First-principles data

compound & case & functional & remark & result \\
\hline
GaN/a-Hf$_{0.6}$Be$_{0.4}$O$_{1.6}$ interface & - & r2SCAN with hybrid band edges & a learned potential made the glass; this method failed a lab check: barrier for electrons & conduction-band edge of Hf$_{0.6}$Be$_{0.4}$O$_{1.6}$ above that of GaN 1.956 eV \\
VPd$_{3}$ on 3C-SiC (001) & - & r2SCAN with HSE06 band edges & this method failed its lab check & electron injection barrier 0.74 eV; hole injection barrier 1.48 eV \\
TiSi(010)/Si(110), F interstitial at the interface & impurity sheet density 1.59×10¹⁴ cm⁻² & HSE06 hybrid DFT & another sort of site lies lower; an idealized interface; the same calculation in r2SCAN failed its lab check & electron SBH 0.52 eV; Schottky barrier height to p-type material, φ$_{Bp}$ 0.63 eV \\
orthorhombic ZrPtGe (001)/cubic Ge (111) contact & - & r2SCAN+rVV10 with HSE06 band edges & this method failed a lab check: a barrier's change between two metals on one substrate & electron injection barrier 0.31 eV; hole injection barrier 0.36 eV \\
monolayer GaTe on Tl(0001) & - & r2SCAN+rVV10 with HSE06 band edges & this method failed a lab check: a barrier's change between two contacts, against spectra & electron injection barrier 0.358 eV; hole injection barrier 1.764 eV \\
cubic Nb (100)/monoclinic La$_{2}$SiO$_{5}$ (100) contact & - & r2SCAN+rVV10 with HSE06 band edges & this method failed a lab check: a barrier's change between two metals on one substrate & electron injection barrier 1.68 eV; hole injection barrier 4.56 eV \\
Fm-3m ScS(100) on Cmcm La3TaO7(001) & - & r2SCAN+rVV10 with HSE06 band edges & this method failed a lab check: a barrier's change between two metals on one substrate & electron injection barrier 0.70 eV; hole injection barrier 4.23 eV \\
cubic TiN (100)/rhombohedral InSe (0001) contact & - & r2SCAN+rVV10 with HSE06 band edges & this method failed a lab check: a barrier's change between two metals on one substrate & electron injection barrier -0.48 eV; hole injection barrier 1.60 eV \\
Zr$_{2}$Pd on ZnO (0001) & - & r2SCAN with HSE06 band edges & this method failed its lab check & electron injection barrier -0.42 eV; hole injection barrier 2.92 eV \\
cubic ScNi$_{2}$ (100)/SiO$_{2}$ (001) (I$\bar{4}$2d) contact & - & r2SCAN+rVV10 with HSE06 band edges & this method failed a lab check: a barrier's change between two metals on one substrate & electron injection barrier 2.25 eV; hole injection barrier 5.58 eV \\
GaN/a-Hf$_{0.7}$Y$_{0.3}$O$_{1.85}$ interface & - & r2SCAN with hybrid band edges & a learned potential made the glass; this method failed a lab check: barrier for electrons & conduction-band edge of Hf$_{0.7}$Y$_{0.3}$O$_{1.85}$ above that of GaN 1.862 eV \\
monoclinic Co$_{2}$Al$_{9}$ (001)/tetragonal InGaSb$_{2}$ (001) [zincblende (100)] contact & - & r2SCAN+rVV10 with HSE06 band edges & this method failed a lab check: a barrier's change between two metals on one substrate & electron injection barrier 0.07 eV; hole injection barrier 0.04 eV \\
Sb(0001) on ZrSiO4(101) (zircon structure) & - & r2SCAN+rVV10 with HSE06 band edges & - & electron injection barrier 3.77 eV \\
Lu on Cd$_{2}$SeTe (001) & - & r2SCAN with HSE06 band edges & this method failed a lab check: a barrier's change between two contacts on one III–V crystal; this method failed a lab check: a barrier's change between two nitrides or other such compounds on Si or Ge & electron injection barrier -0.19 eV; hole injection barrier 1.28 eV \\
α-FeSi$_{2}$ on 4H-SiC (000$\bar{1}$) & - & r2SCAN with HSE06 band edges & this method failed its lab check & electron injection barrier 1.14 eV; hole injection barrier 2.00 eV \\
TaSn$_{2}$ on InGaP$_{2}$ (001) & - & r2SCAN with HSE06 band edges & this method failed its lab check & electron injection barrier 0.95 eV; hole injection barrier 0.79 eV \\